Calculated properties

surface obtained by adding 1.3 O atoms per nm² to bare Ru(0001), recoil ejection of RuO from the surface, outward-normal kick to the whole RuO group incl. shared ligands, 9 Ru-Ru and 2 O-Ru bonds to the surface, Ru 1.09 Å below the highest atom, 0.76 nm² cell, 0 K, single trajectory at 10.3 eV recoil, departing fragment = kicked atoms plus ligands still attached, minus any that broke away
functional: r2SCAN molecular dynamics
M_frag (atomic spheres) at 167.72 fs: 3.32 μB

CH₃OH on acac-precovered Mo(321) (1.8 acac/nm²), 1.67 nm² cell, acac: acetylacetonate
functional: rev-vdW-DF2
remark: this method missed its lab check on clean surfaces; the layer has a lower arrangement that the search missed
adsorption energy (negative values indicate binding): -1.08 eV

a 5-atom Ir cluster on bare monoclinic ZrO2(-111), unreacted with the surface
functional: rev-vdW-DF2
remark: the same calculation in r2SCAN+rVV10 missed its lab check; the flat form isn't level
energy difference between heaped or upright and flat-lying structures (former minus latter): -0.70 eV

near-interface V_O–F defect in the o-Hf₀.₅Zr₀.₅O₂(100)/a-Al₂O₃ stack, at a depth of 0.0 Å in amorphous Al₂O₃ from interface 1
functional: HSE06
remark: one site in one model; shallow levels aren't counted
thermodynamically stable charge state at E_F = E_VBM of orthorhombic Hf₀.₅Zr₀.₅O₂: 1 e
favored charge state at E_F = E_C of orthorhombic Hf₀.₅Zr₀.₅O₂: -1 e